* LaNiSi2 (Cmcm): isotropic Eliashberg theory in r²SCAN superconducting transition temperature from isotropic Eliashberg theory 0.5 K